Formula, Space group, System, Theory, Theoretical bandgap energy [eV]
ZrSi5C6, P3m1, -, GFN1-xTB (tight binding), 0.81
orthorhombic TiTaSi4, "Amm2, No. 38", -0.75% isotropic strain within the (001) plane, LDA, 0.00